Calculated properties

- AgSbTeO6 (Imma): HSE06 hybrid DFT computed smallest valence-to-conduction band separation at the same k-point 1.78 eV
- Li2GeTe3 (Cmc2_1): HSE06 hybrid DFT computed smallest valence-to-conduction band separation at the same k-point 1.83 eV
- TiV2O4 (Fd-3m): r2SCANh computed smallest valence-to-conduction band separation at the same k-point 1.86 eV, ρ 4.66 g/cm3, signed distance to the hull of all other phases (positive above) -2 meV/atom
- SrSbF5 (Pbcm): HSE06 hybrid DFT computed smallest valence-to-conduction band separation at the same k-point 6.32 eV, computed band gap in the presence of spin-orbit coupling 6.16 eV
- triclinic CaSi2O5: HSE06 hybrid DFT computed smallest valence-to-conduction band separation at the same k-point 7.27 eV
- RhAs2 (P2_1/c): HSE06 hybrid DFT computed smallest valence-to-conduction band separation at the same k-point 0.75 eV, computed band gap in the presence of spin-orbit coupling 0.69 eV [experimental value: optical gap 1.15 eV (300 K, direct), optical gap 1.15 eV (powder, 298 K, diffuse reflectance)]
- CrRh7Se36Cl24 (P1): HSE06 hybrid DFT computed smallest valence-to-conduction band separation at the same k-point 2.48 eV
- orthorhombic SnCaO3: HSE06 hybrid DFT computed smallest valence-to-conduction band separation at the same k-point 4.28 eV
- Zn2LaPN4 (P3_121): HSE06 hybrid DFT computed smallest valence-to-conduction band separation at the same k-point 3.81 eV, computed band gap in the presence of spin-orbit coupling 3.54 eV, ρ 6.14 g/cm3, signed distance to the hull of all other phases (positive above) -90 meV/atom
- ZnK2Br4 (P2_1/m): HSE06 hybrid DFT computed smallest valence-to-conduction band separation at the same k-point 4.95 eV
- InAsS3 (Cmc2_1): HSE06 hybrid DFT computed smallest valence-to-conduction band separation at the same k-point 2.06 eV, computed band gap in the presence of spin-orbit coupling 1.49 eV
- In2AuCuTe2Se2 (C2): HSE06 hybrid DFT computed smallest valence-to-conduction band separation at the same k-point 0.32 eV, computed band gap in the presence of spin-orbit coupling 0.17 eV
- In3BiS4 (Cc): HSE06 hybrid DFT computed smallest valence-to-conduction band separation at the same k-point 1.20 eV
- In2GeSe (I-42d): HSE06 hybrid DFT computed smallest valence-to-conduction band separation at the same k-point 0.42 eV, computed band gap in the presence of spin-orbit coupling 0.32 eV
- OsGe (P2_13): HSE06 hybrid DFT computed smallest valence-to-conduction band separation at the same k-point 0.99 eV
- GaCu2BO4 (I-4): HSE06 hybrid DFT computed smallest valence-to-conduction band separation at the same k-point 1.74 eV, computed band gap in the presence of spin-orbit coupling 1.54 eV